Calculated properties

- La2GeS [R-3m, no. 166]: r²SCAN+rVV10 mass density 5.63 g/cc, energy relative to competing phases 37 meV atom⁻¹, E_coh 5.62 eV/atom, electronic DOS g(EF) 0.23 per eV per atom
- tetragonal zirconium oxysulfide: r2SCAN mass density 5.60 g/cc, energy relative to competing phases 29 meV atom⁻¹, E_coh 6.60 eV/atom; vs experimental value: ZrOS (phase not stated): density = 4.87 g/cm³
- SiPN3 [Cc, no. 9]: r²SCAN+rVV10 mass density 3.03 g/cc, energy relative to competing phases 6 meV atom⁻¹, E_coh 5.41 eV/atom
- spiroffite-type Co2Te3O8: PBEsol mass density 5.78 g/cc, energy relative to competing phases 115 meV atom⁻¹
- stillwellite-(Ce) (CeSiBO5): r2SCAN mass density 4.74 g/cc, energy relative to competing phases -24 meV atom⁻¹, E_coh 6.84 eV/atom; vs experimental value: density = 4.61 g/cm³ (stillwellite)
- Pt7Pd [Fm-3m, no. 225]: r2SCAN mass density 20.05 g/cc, energy relative to competing phases -9 meV atom⁻¹, E_coh 5.48 eV/atom, electronic DOS g(EF) 1.83 per eV per atom
- HoFe6Ga6 [Immm]: r2SCAN mass density 8.30 g/cc, energy relative to competing phases -14 meV atom⁻¹, electronic DOS g(EF) 0.40 per eV per atom
- TiCl (titanium monochloride) [Fm-3m, no. 225], nonmagnetic calculation: r2SCAN mass density 4.45 g/cc, E_coh 3.33 eV/atom, electronic DOS g(EF) 1.23 per eV per atom
- ZrNi4Ge2 [P42/mnm]: r2SCAN mass density 8.49 g/cc, energy relative to competing phases 31 meV atom⁻¹, E_coh 5.05 eV/atom, electronic DOS g(EF) 0.74 per eV per atom
- melilite-type Ga2Ca2GeO7: r2SCAN mass density 4.18 g/cc, energy relative to competing phases 33 meV atom⁻¹, E_coh 5.28 eV/atom
- AuRh2La2 [Cmmm, no. 65]: r2SCAN mass density 9.73 g/cc, energy relative to competing phases 8 meV atom⁻¹, E_coh 5.23 eV/atom, electronic DOS g(EF) 0.55 per eV per atom
- MgVO3 [P-1]: r²SCAN+U mass density 4.09 g/cc, energy relative to competing phases 21 meV atom⁻¹
- Cs2NaVO4 [P21/m]: r2SCAN mass density 4.33 g/cc, energy relative to competing phases -33 meV atom⁻¹, E_coh 4.69 eV/atom
- tellurantimony (antimony telluride): r²SCAN+rVV10 mass density 6.30 g/cc, energy relative to competing phases -36 meV atom⁻¹, E_coh 2.73 eV/atom; vs experimental value: density = 6.29 g/cm³ (solid at its melting point), cohesive energy = 2.53 eV per atom (heats of formation)
- TaTi3C [C2/m, no. 12]: r2SCAN mass density 7.39 g/cc, energy relative to competing phases 100 meV atom⁻¹, E_coh 6.28 eV/atom, electronic DOS g(EF) 1.02 per eV per atom
- Li7NbO6 [R3]: r2SCAN mass density 3.08 g/cc, energy relative to competing phases 39 meV atom⁻¹, E_coh 4.79 eV/atom
- Mg3TeO6 (magnesium orthotellurate) [R-3, no. 148]: r2SCAN mass density 4.50 g/cc, energy relative to competing phases -50 meV atom⁻¹, E_coh 4.79 eV/atom; vs experimental value: density = 4.47 g/cm³ (rhombohedral Mg3TeO6 type, X-ray density)
- AuPdY [Cmcm, no. 63]: r2SCAN mass density 10.75 g/cc, energy relative to competing phases 56 meV atom⁻¹, E_coh 4.74 eV/atom, electronic DOS g(EF) 0.50 per eV per atom
- SmTaO4 (samarium tantalate) [C2/c, no. 15]: r2SCAN mass density 8.49 g/cc, energy relative to competing phases 5 meV atom⁻¹; vs experimental value: density = 8.55 g/cm³ (X-ray diffraction)
- AgZnInSe3 [Cm]: r2SCAN mass density 5.55 g/cc, energy relative to competing phases 19 meV atom⁻¹, E_coh 3.01 eV/atom
- GaPt3La2Si4 [P-4m2, no. 115]: r2SCAN mass density 9.43 g/cc, energy relative to competing phases -12 meV atom⁻¹, E_coh 5.71 eV/atom, electronic DOS g(EF) 0.32 per eV per atom
- Ti3CO [C2/c, no. 15]: r2SCAN mass density 4.89 g/cc, energy relative to competing phases 70 meV atom⁻¹, E_coh 6.47 eV/atom, electronic DOS g(EF) 0.59 per eV per atom
- VLaGe3 [P6_3/mmc, no. 194]: r2SCAN mass density 6.86 g/cc, energy relative to competing phases -45 meV atom⁻¹, E_coh 4.69 eV/atom, electronic DOS g(EF) 0.12 per eV per atom
- PdAu [I41/amd]: r2SCAN mass density 15.57 g/cc, energy relative to competing phases -11 meV atom⁻¹, E_coh 3.87 eV/atom, electronic DOS g(EF) 0.34 per eV per atom